First-principles data

GaV2O5 (P-1) by r²SCAN+U -> max. atomic moment 1.51 Bohr magnetons, μ_0M 0.00 T, FM stabilisation energy against the most favourable competing order -6 meV per magnetic atom
nickel aluminum bismuth antimonide (NiAl31Bi16Sb16) (C2) by r²SCAN+rVV10 -> max. atomic moment 1.09 Bohr magnetons, μ_0M 0.00 T, FM stabilisation energy against the most favourable competing order -39 meV per magnetic atom
rubidium manganese oxide (RbMn4O8) (C2/m) by DFT-r2SCAN -> max. atomic moment 2.72 Bohr magnetons, μ_0M 0.00 T, magnitude of the spin polarization at the Fermi level 0.00 %, FM stabilisation energy against the most favourable competing order -9 meV per magnetic atom
Mn-Co-Ga compound MnCo5Ga4 (C2/m) by DFT-r2SCAN -> max. atomic moment 3.38 Bohr magnetons, μ_0M 0.00 T, magnitude of the spin polarization at the Fermi level 0.00 %, FM stabilisation energy against the most favourable competing order -15 meV per magnetic atom